r2SCAN meta-GGA predicts that a neutral vacancy on the selenium sublattice (4-fold site) in Bi$_2$Se$_3$ (bismuth selenide) in P$\bar{1}$ (supercell of 30 atoms) has a mean outward relaxation of the nearest neighbours around the defect of -0.106 Å and a largest host-atom relaxation distance of 0.280 Å.
HISS predicts that a neutral vacancy on the aluminum sublattice in Ag1 Al2 Li1 Se4 in I$\bar{4}$2m (supercell of 40 atoms) has a calculated largest spacing between adjacent energy levels near the Fermi level of 2.203 eV, a calculated energy gap between occupied and unoccupied states of 0.068 eV, a net μ$_{spin}$ per cell of 3 Bohr magnetons and a maximum local spin moment of 0.302 Bohr magnetons.
DFT-LDA gives a carbon-on-nitrogen substitution in Al1 N1 O1 Zn1 in Pca2$_1$ (substituted fraction x = 1/8) a net μ$_{spin}$ per cell of 1 Bohr magnetons and a maximum local spin moment of 0.564 Bohr magnetons.
r2SCAN meta-GGA predicts that a (100)-oriented orthorhombic TlO$_4$Cl surface (9.3 Å thick) has a surface energy of 0.17 J m⁻².
r2SCAN meta-GGA gives a neutral Ti interstitial in Ti6CuAl in P-6m2 (24-atom cell) a density of states N(E) averaged over approximately E$_F$ ± 0.4 eV of 1.093 states/eV per atom.
Experimentally, undoped MgF2 (P42/mnm) has a band gap of 12.0 eV. DFT-LDA predicts that a selenium-on-fluorine substitution in tetragonal magnesium fluoride (-1% biaxial strain in the (001) plane, 1/16 doping) has a calculated largest spacing between adjacent energy levels near the Fermi level of 3.148 eV and a calculated energy gap between occupied and unoccupied states of 0.210 eV.
r2SCAN meta-GGA gives Al4 P1 Sb3 in P$\bar{4}$3m (remark: doubtful) a static dielectric constant of 11.3.
DFT-LDA predicts that a (110)-oriented film of Co1 La1 P2 Pd1 (thickness ≈ 8 Å, indexed as {100} in the underlying tetragonal cell, Ru substituted for the outermost Co) has an E$_{vac}$ − E$_F$ of 4.20 eV.